When molybdenum tribromide (P63/mcm) is calculated with r2SCAN+rVV10, the maximum on-site magnetic moment is 1.96 μ_B, the saturation magnetisation μ_0M_s is 0.00 T and the ferromagnetic stabilization energy relative to the lowest competing magnetic order is -155.6 meV per magnetic atom.
When CGd2O (R-3m) is calculated with DFT (PBE), the maximum on-site magnetic moment is 6.86 μ_B, the saturation magnetisation μ_0M_s is 2.53 T, the abs(P(EF)) is 84 % and the ferromagnetic stabilization energy relative to the lowest competing magnetic order is 1 meV per magnetic atom.
We ran r2SCAN meta-GGA on Co3Ga3H2Hf3 (P-62m) and found that its maximum on-site magnetic moment is 0.92 μ_B, its saturation magnetisation μ_0M_s is 0.06 T, its abs(P(EF)) is 21 % and its ferromagnetic stabilization energy relative to the lowest competing magnetic order is 6 meV per magnetic atom.
We ran r2SCAN meta-GGA on Lu6MnTl2 (P-62m) and found that its maximum on-site magnetic moment is 3.70 μ_B, its saturation magnetisation μ_0M_s is 0.02 T, its abs(P(EF)) is 52 % and its ferromagnetic stabilization energy relative to the lowest competing magnetic order is 91.8 meV per magnetic atom.
We ran r2SCAN meta-GGA on Ba2FeO4 (P21/c) and found that its maximum on-site magnetic moment is 2.79 μ_B, its saturation magnetisation μ_0M_s is 0.00 T and its ferromagnetic stabilization energy relative to the lowest competing magnetic order is -9 meV per magnetic atom.
When CoMnNa3NiO6 (Cm) is calculated with r2SCAN+U, the maximum on-site magnetic moment is 2.63 μ_B, the saturation magnetisation μ_0M_s is 0.00 T and the ferromagnetic stabilization energy relative to the lowest competing magnetic order is -21 meV per magnetic atom.
We ran r2SCAN+U+rVV10 on vanadium dichloride (Fd-3m) and found that its maximum on-site magnetic moment is 2.47 μ_B, its saturation magnetisation μ_0M_s is 0.00 T and its ferromagnetic stabilization energy relative to the lowest competing magnetic order is -37 meV per magnetic atom.
When Ti2Ni3Si (P63/mmc) is calculated with r2SCAN meta-GGA, the maximum on-site magnetic moment is 0.57 μ_B and the abs(P(EF)) is 42 %.
We ran r2SCAN+U on Mo2SiO4 (Fddd) and found that its maximum on-site magnetic moment is 2.10 μ_B and its saturation magnetisation μ_0M_s is 0.00 T.
When CoN4Zr4 (Cmcm) is calculated with r2SCAN meta-GGA (remark: the magnetic order is undecided), the maximum on-site magnetic moment is 1.55 μ_B, the saturation magnetisation μ_0M_s is 0.14 T, the abs(P(EF)) is 19 % and the ferromagnetic stabilization energy relative to the lowest competing magnetic order is 2 meV per magnetic atom.
When Cl6CrRu (C2) is calculated with r2SCAN+U+rVV10, the maximum on-site magnetic moment is 2.75 μ_B, the saturation magnetisation μ_0M_s is 0.00 T and the ferromagnetic stabilization energy relative to the lowest competing magnetic order is -7 meV per magnetic atom.
We ran r2SCAN meta-GGA on As2NiRbV (P4/nmm) and found that its maximum on-site magnetic moment is 1.33 μ_B, its saturation magnetisation μ_0M_s is 0.00 T, its abs(P(EF)) is 0.0 % and its ferromagnetic stabilization energy relative to the lowest competing magnetic order is -68 meV per magnetic atom.
When Eu2NO3P (Cmc21) is calculated with r2SCAN+rVV10, the maximum on-site magnetic moment is 6.71 μ_B, the saturation magnetisation μ_0M_s is 1.60 T and the ferromagnetic stabilization energy relative to the lowest competing magnetic order is 13 meV per magnetic atom.
We ran r2SCAN meta-GGA on F4LiN2V (I-4) and found that its maximum on-site magnetic moment is 1.27 μ_B, its saturation magnetisation μ_0M_s is 0.00 T and its ferromagnetic stabilization energy relative to the lowest competing magnetic order is -34 meV per magnetic atom.
We ran r2SCAN meta-GGA on Ti2SbTe (P-3m1) and found that its maximum on-site magnetic moment is 1.34 μ_B, its saturation magnetisation μ_0M_s is 0.00 T, its abs(P(EF)) is 0.0 % and its ferromagnetic stabilization energy relative to the lowest competing magnetic order is -59 meV per magnetic atom.
We ran DFT (PBE) on BiSr2Te2U (C2/m) and found that its maximum on-site magnetic moment is 2.70 μ_B, its saturation magnetisation μ_0M_s is 0.16 T, its abs(P(EF)) is 92 % and its ferromagnetic stabilization energy relative to the lowest competing magnetic order is 1 meV per magnetic atom.